When gaseous Se(NEtMe)(OH) (name: (ethylmethylamido)(hydroxo)selenium) is calculated with binary-encounter-Bethe (BEB) theory on Hartree-Fock orbitals with an ωB97M-V threshold (remark: this method missed its lab check), the maximum total electron ionization cross section σ_max is 15.6 Å².